First-principles data

| Formula | Symmetry | Case | Theory | Remark | Average initial-state C 1s core-level shift (CLS, binding-energy scale) from pristine bulk for 2 atoms in the shell 2.6 Å from the defect center, lower in value of the shell's 2 environments [eV] | Initial-state chemical shift of the carbon 1s binding energy, referenced to the perfect lattice, for the atom with the higher value of 2 distinct kinds lying 2.6 Å from the centre of the defect [eV] | Defect-induced change in the 1s binding energy of one carbon atom 3.0 Å from the center of the defect (initial-state model, relative to the perfect crystal) [eV] | Mean initial-state C 1s binding energy shift of 2 atoms at 3.2 Å from the defect centre, relative to the pristine crystal [eV] | Mean initial-state C 1s binding energy shift of 2 atoms at 3.5 Å from the defect centre, relative to the pristine crystal [eV] | Mean initial-state C 1s binding energy shift of 2 atoms at 3.6 Å from the defect centre, relative to the pristine crystal [eV] |
|---|---|---|---|---|---|---|---|---|---|---|
| 4H-SiC | P63mc | defect pair of Ti incorporated on the Si sublattice and a missing C atom, 4H polytype, -2 charge state, C site with 4 Si neighbors at 1.88–1.90 Å and Si site with 4 C neighbors at 1.88–1.89 Å | r2SCAN meta-GGA | such values missed their lab check | -1.29 | -1.21 | -0.72 | -0.93 | -0.66 | -0.56 |